Simulation summary

band alignment in G0W0 (on r²SCAN's bands) predicts that the As4CsIO6 (10-10) surface in P6/mmm, hexagonal has an ionisation energy by G0W0 of 7.59 eV and an electron affinity by G0W0 of 3.11 eV.
VASP (PBEsol, Makov-Payne) predicts that Ge in Al39Ga9N48 at −1.5% strain has a (+/−) depth of 0.154 eV, a correlation energy U of -0.203 eV and an optical ionisation energy of 1.78 eV.
r²SCAN gives KSbO3-type BiKO3 a magnetic moment of 0.00 μB per atom.
RPBE gives the AuHf2Pd5 (112) surface in P4/mmm, tetragonal an adsorption energy of H by RPBE of -0.18 eV, an adsorption energy of CO by RPBE of -0.86 eV and an adsorption energy of H less that of CO by RPBE of 0.68 eV.